compound & space group & case & method & remark & result \\
\hline
PbMgS2 & R3m & at 1.5 GPa & PBE0@PBE & - & theoretical E$_g$^dir 3.038 eV \\
monoclinic ZrTi$_3$O$_8$ & P2 & under 10 GPa & PBEsol & without LO-TO splitting & highest Γ-point phonon frequency 827 1/cm \\
hexagonal YNbSe$_2$Te$_2$ & P$\bar{6}$m2 & under 6 GPa & r2SCAN+D3(BJ) & - & cell length a 3.760 angstrom; c-axis length 11.95 angstrom; volumetric mass density 6.749 g/cm^3; mean nearest-neighbour distance 2.773 angstrom; minimum distance from Te to its nearest neighbors 2.782 angstrom; maximum first-shell bond length around tellurium 2.782 angstrom \\
Rb2NiBi2 & Cmcm & - & PBE & - & cell length a 7.706 angstrom; unit-cell parameter b 14.79 angstrom; c-axis length 6.525 angstrom \\